First-principles data

Task: estimate the HSE06 result for a technetium atom occupying a hafnium lattice site in m-hafnium oxide (charge +1, spin 1, about C1 symmetry, nucleus: O with 1 Tc at 2.08 Å and 3 Hf at 2.19 to 2.29 Å, 2.08 Å from the atom with the most spin).
Answer: ¹⁷O Fermi contact term -2.02 MHz, axial component of the ¹⁷O hyperfine tensor, (A∥ − A_iso)/2 3.25 MHz, oxygen-17 quadrupole coupling constant (QCC) -3.93 MHz, asymmetry parameter η 0.31, atomic spin population (Voronoi partitioning) 0.049 electrons and p-orbital spin population in the atom's PAW sphere 0.024 electrons

Task: estimate the PBEsol on HSE06 geometries result for Y on Al's site next to Y on Al's site in alpha-Al2O3 (space group R-3c) (charge +1, spin 1/2, about C1 symmetry, nucleus: O with 3 Al at 1.88 to 2.01 Å and 1 Y at 2.51 Å, with the most spin).
Answer: ¹⁷O Fermi contact term -25.3 MHz, axial component of the ¹⁷O hyperfine tensor, (A∥ − A_iso)/2 -68.9 MHz, oxygen-17 quadrupole coupling constant (QCC) -6.23 MHz and atomic spin population (Voronoi partitioning) 0.437 electrons